Task: estimate the HISS result for V_O with added N near the a-ZrO2/a-Al2O3 interface (z = 0.1 Å into amorphous Al2O3, with z = 0 at interface 1) (remark: one site in one model; a metastable level in HSE06; the same calculation in HSE06 missed its lab check).
Answer: defect level (+1/0) above E_V of a-ZrO2 3.35 eV

Q: What does HISS give for oxygen vacancy near the a-ZrO2/a-SiO2 interface (5.7 Å from interface 2 in a-ZrO2, coordinated by 3 Zr) (remark: one site in one model; a lower structure may be missing; the same calculation in HSE06 missed its lab check)?
A: The defect level (+2/+1) above E_V of a-ZrO2 is 3.87 eV.